According to r2SCAN+SOC, a (11-20)-oriented surface of strontium lanthanum copper arsenide SrLaCu₂As₂ in No. 164 (6.2 Å film) (remark: doubtful: it includes the strain energy of another functional's geometry) has a surface energy of 1.1 J/m².